Simulation summary

compound, symmetry, case, theory, remark, result
monoclinic GeSi3O8, P2/m, -2.4% uniaxial deformation along [100], DFT-PBE, -, cell volume per atom 8.4 Å3/atom
Hf2Ti3N5, C2/m, +2% biaxial strain in the (001) plane, DFT-PBEsol, "doubtful: the average over energy may be far from the value at the Fermi level itself, and can even change the other way", DOS within ~0.2 eV of EF 0.404 states/eV per atom
monoclinic CdZn3Te4, Cm, -, LAK, doubtful: it includes the strain energy of another functional's geometry, enthalpy of formation -0.56 eV/atom
MnP-type NiSi, Pnma, (001) plane strained biaxially by +1.6%, DFT-PBEsol, -, longest Si bond length in the first coordination shell 2.711 Å; perpendicular strain ε⊥ along the (001) normal -1.733 %
Ba2Ni2OS2F2, I4/mmm, -, RPBE, doubtful: it includes the strain energy of another functional's geometry, enthalpy of formation -1.95 eV/atom
barium monoferrite (BaFe2S4), I4/m, (001) plane strained biaxially by +2.4%, MACE-MPA-0 (machine-learned potential), -, cell volume per atom 21.5 Å3/atom
monoclinic EuScMn4P4, P2/m, +2.4% uniaxial deformation along [010], DFT-PBEsol, -, lattice constant a 6.360 Å; lattice parameter b 3.826 Å; unit cell dimension c 6.369 Å; crystal density 5.793 g/cc; mean nearest-neighbor separation 2.333 Å; shortest bond length from P to its first coordination sphere 2.217 Å
rhombohedral IrNi3Si8, R-3m, (0001) plane strained biaxially by +2.4%, DFT-PBE, -, DOS within ~0.4 eV of EF 0.287 states/eV per atom; E_strain 13.78 meV atom⁻¹; mean in-plane stress (negative in compression) 6.526 GPa
Mg7Li, P-6m2, -0.5% biaxial strain in the (0001) plane, vdW-DF-C09, -, cell volume per atom 21.9 Å3/atom
KGaSSe, -, isolated sheet, DFT (LDA), -, DOS within ~0.2 eV of EF 1.398 states/eV per atom
rhombohedral Cu2SnGeO6, R3, -, DFT-PBE, -, enthalpy of formation -1.07 eV/atom
rhombohedral CsAuF2, R-3m, lattice parameters set to CsAgF2 values, DFT-PBE, -, average electron effective mass 0.55 m_e